Simulation summary

r²SCAN run on As2GeNi7Sn2 [I4/mmm] finished: ε1 at 633 nm = -9.5, absorptive part ε2 of the complex permittivity for 633 nm light = 24
r²SCAN run on CoIr2Rh [I4/mmm] finished: ε1 at 633 nm = -23, absorptive part ε2 of the complex permittivity for 633 nm light = 46